tetragonal zirconium(IV) oxide (space group P4_2/nmc, #137), point defect Ag_Zr; r²SCAN with HSE06 band edges (remark: less sure for a partly filled d or f shell; the host's gap may be too narrow); transition level above valence band (+1/-1): 1.63 eV; transition level below conduction band (+1/-1): 4.08 eV
Al2SbAs (space group P-4m2), interstitial C, an ordered alloy; HSE (remark: a lower state may be missing; spin-orbit coupling matters here, and is left out; this method missed its lab check); transition level above valence band (+1/0): 0.16 eV; transition level below conduction band (+1/0): 1.18 eV; transition level above valence band (0/-1): 0.95 eV; transition level below conduction band (0/-1): 0.39 eV
cubic diindium trioxide, point defect Te_O, net spin 0 μB at charge +4 and 1 μB at charge +3; DD-r²SCAN (remark: it has rearranged away from the named sites; one charge is never the lowest (negative U)); transition level above valence band (+4/+3): 2.45 eV; transition level below conduction band (+4/+3): 1.07 eV
diamond cubic elemental silicon, Al_Si–C_i complex, net spin 1 μB at charge 0 and 0 μB at charge -1, in a metastable form at charge -1; HSE; transition level above valence band (0/-1): 0.92 eV; transition level below conduction band (0/-1): 0.22 eV
cubic magnesium monoxide (space group Fm-3m, #225), Ga_Mg–V_O complex, in its lowest form at each charge; DD-r²SCAN (remark: not checked against measurements); transition level above valence band (+1/0): 6.95 eV; pressure coefficient of the transition level's height above the valence band (+1/0): 35 meV/GPa; pressure coefficient of the transition level's depth below the conduction band (+1/0): 30 meV/GPa
hydrogen ad-atom on a free-standing TiS3 sheet one layer thick; r²SCAN+rVV10 with spin–orbit coupling (remark: depends on the cell's size; a carrier spreads over the cell; the same atoms are lower as another defect; such values missed their lab check); transition level above valence band (+1/0): 0.23 eV; transition level below conduction band (+1/0): 0.29 eV; transition level relative to the vacuum level (+1/0): -5.36 eV
alpha-quartz SiO2 (space group P3221), vacancy of O next to interstitial H, net spin 0 μB at charge +1 and 1 μB at charge 0; HSE (remark: one charge is never the lowest (negative U)); transition level above valence band (+1/0): 5.23 eV; transition level below conduction band (+1/0): 2.60 eV
wurtzite aluminium nitride, Zn_Al–V_Al complex, net spin 2 μB at charge -2 and 1 μB at charge -3, in a metastable form at charge -3; HSE (remark: the pair isn't bound at some charges); transition level above valence band (-2/-3): 2.95 eV; transition level below conduction band (-2/-3): 2.64 eV
CuAu-ordered GaAlAs2 (space group P-4m2), Co on Ga's site, an ordered alloy; HSE (remark: may be too deep; less sure for a partly filled d or f shell; this method missed its lab check); transition level above valence band (0/-1): 0.21 eV; transition level below conduction band (0/-1): 1.64 eV
monoclinic Al7BN8 (space group Cm, #8), point defect P_N, an ordered alloy, on the 2a site with 1 B + 3 Al neighbours at a mean 1.83 Å; G₀W₀@r²SCAN + r²SCAN relaxation energies (remark: an unsure finite-size correction; the host's gap may be too narrow; not converged with the cell's size; not checked against measurements); transition level above valence band (+6/+4): 1.12 eV; transition level above valence band (+4/+2): 1.27 eV
alpha-Al2O3 (space group R-3c), Au on Al's site, net spin 2 μB at charge 0 and 1 μB at charge -1; HSE; transition level above valence band (0/-1): 3.68 eV; transition level below conduction band (0/-1): 4.43 eV
orthorhombic silicon carbodiimide nitride (space group Aea2, #41), point defect Sc_C; DD-RSH-CAM (remark: less sure for a partly filled d or f shell; the carriers may be the host's own; a charge may not be stable; this method missed its lab check); transition level above valence band (-1/-2): 5.37 eV; transition level below conduction band (-1/-2): 2.09 eV
OH on S's site in free-standing monolayer SnS (puckered); r²SCAN+rVV10 with spin–orbit coupling (remark: one charge is never the lowest in HSE06 (negative U); such values missed their lab check); transition level above valence band (+1/0): 1.26 eV; transition level below conduction band (+1/0): 0.53 eV; transition level relative to the vacuum level (+1/0): -3.70 eV; transition level above valence band (0/-1): 1.12 eV; transition level below conduction band (0/-1): 0.67 eV; transition level relative to the vacuum level (0/-1): -3.84 eV
interstitial Sn in Si-rich a-SiN:H (13 at.% H), mean over cells' lowest sites; PBEsol on r²SCAN geometries (remark: not checked against measurements; the glass is a bond-switching model; charge or spin leaves the guest in some cells; a charge between them is left out, as it didn't stay on the guest; inside a band); transition level above valence band (+4/+2): -0.74 eV
zinc-blende ZnSe, point defect Pb_Zn, net spin 0 μB at charge +2 and 1 μB at charge +1; DD-r²SCAN; transition level above valence band (+2/+1): 0.52 eV; transition level below conduction band (+2/+1): 2.29 eV
monoclinic HfO2 (space group P21/c), vacancy of Hf next to a vacancy of O, on the O site with 3 Hf neighbours at a mean 2.08 Å, net spin 0 μB at charge -2 and 1 μB at charge -3, in a metastable form at charge -2; HISS (remark: this method missed its lab check); transition level above valence band (-2/-3): 5.61 eV; transition level below conduction band (-2/-3): 0.96 eV